a-InGaZnO$_4$ (cooling rate 270 K/ps), O atom (bonded to 1 In, 1 Ga and 2 Zn; 2.76 Å from the defect) at an O vacancy (charge +2; the missing O was bonded to 1 In and 2 Ga; nearest metals Ga at 2.1 Å, In at 2.2 Å, Ga at 2.4 Å, Zn at 3.0 Å and Ga at 3.0 Å) / DFT-r2SCAN (remark: not checked against measurements; a learned potential made the glass; includes a lasting rearrangement of the glass; without the cell's charged background, about 0.2 eV higher per unit of positive charge; with the core hole its sign may differ) / O 1s binding energy shift without final-state effects, relative to the O average in the defect-free film 0.44 eV / O 1s binding energy shift without final-state effects, relative to the same atom in the absence of the defect -0.12 eV